Computed values

Interstitial Co (Coᵢ) in ordered In₀.₅Al₀.₅P in No. 115 (with the pure elements as reservoirs) was studied in r2SCAN with HSE06 band edges (remark: a lower state may be missing; not checked against measurements), where its formation energy with the Fermi level at midgap equals 1.68 eV and its lowest-formation-energy charge state at midgap equals 1 e.

Within HSE06-D3(BJ), the band of the Si-N stretch of NH bonded to Ru and Si (one mode per cell) at the reacting site after the step N-H* + RuCp2 → N-Ru(C5H5)* + CpH on β-phase Si₃N₄ (0001) surface with areal densities of 6.0 NH₂/nm² and 6.0 NH/nm² (1.5 nm² cell) (remark: such values missed their lab check in r2SCAN+rVV10; the product may have lower forms) is found to have a harmonic wavenumber of 906 cm⁻¹.

P-site-doped InP (F-43m) with 6.1×10²⁰ N atoms per cm³ (3.12% of that sublattice) (periodic array of neutral dopants, at the undoped r2SCAN+rVV10 lattice, no spin-orbit coupling) was studied in LAK on r2SCAN geometries (remark: not checked against measurements), where its shift of the lowest split CBM level upon doping equals -0.475 eV, its spectral weight carried by the lowest level arising from the conduction-band-edge splitting equals 64 %, its energy of the second-lowest split conduction-band-edge level in the doped crystal relative to the undoped edge equals 0.424 eV and its fraction of conduction-band-edge spectral weight in the second lowest of the split levels equals 29 %.

Within PBE0-D3(BJ)//ωB97X-D3(BJ) (ωB97X-V for some structures), the gas-phase ligand-exchange reaction MoI₄ + SiH₂Cl₂ → MoHI₃ + SiHCl₂I (remark: not checked against measurements) is found to have an enthalpic barrier at 298 K from infinitely separated reactants along the triplet reaction path of 70.0 kJ mol⁻¹.

The band of the bend of OH bonded to three Al (the higher in wavenumber of 2 such; 3 modes per cell) at the reacting site before the step O-H* + SiMe3(NMe2) → O-SiMe3* + HNMe2 on hydroxylated (1-102) face of α-Al₂O₃ with 4.1 singly coordinated and 4.1 multiply coordinated OH groups per nm² (1.2 nm² cell) was studied in PBEsol (remark: not checked against measurements; rough, from few k-points), where its in-plane infrared intensity Ix + Iy per cell equals 1400 km/mol.

The reaction Ta-N + HBr → Ta-Br + H-N of one molecule with one Ta-N bond in Ta₃N₅ (amorphous) (at one 1.93 Å bond picked for a low transition state, with the attacked Ta bonded to 6 N, and the leaving N to 2 Ta at an angle of 145° to the bond) was studied in rev-vdW-DF2 on r2SCAN+rVV10 geometries (remark: the same calculation in r2SCAN+rVV10 missed its lab check on reaction energies; a learned potential made the glass; other bonds change too; the search is unsure in glasses with a metal; the molecule falls apart with no barrier; the attacked bond doesn't fully break), where its ΔrE relative to the infinitely separated molecule and glass, negative if exoergic equals 0.16 eV.

Within RPBE//rev-vdW-DF2, Pt(CH₂CHCH₂)(CH₂CHCH)* → Pt(CH₂CHCH₂)* + CH₂CHCH* on Pt(111) is found to have a barrier height from the adsorbed reactant to the transition state of 0.38 eV.

Within RPBE on r2SCAN geometries, Na migration by the vacancy mechanism in Ti2N in P42/mnm (on Ti's site, paired with a vacancy of Ti) (remark: not checked against measurements) is found to have a solute–vacancy binding energy (positive = attractive) of 0.34 eV.